First-principles data

- Co2Ni2PdPt5Cu6 in P1: EAM (force field) V/N 12.7 A^3/atom
- Sn2Si5C in I-4: GGA-PBEsol V/N 19.7 A^3/atom
- YHfNi<sub>2</sub>Al<sub>4</sub> in Amm2: r²SCAN+rVV10 V/N 16.2 A^3/atom
- ZnVO3 in P-1: PET-OMat-S (machine-learned potential) V/N 14.5 A^3/atom
- Ti<sub>4</sub>Co<sub>3</sub>IrRh<sub>4</sub> in P2/c: r²SCAN V/N 13.4 A^3/atom
- IrCo<sub>2</sub>Ni in P-6m2: PET-OMat-S (machine-learned potential) V/N 12.1 A^3/atom
- InAl2NAs2 in Cm: GGA-PBEsol V/N 19.2 A^3/atom
- Mg2InBi in Pmmn: GGA-PBEsol V/N 24.7 A^3/atom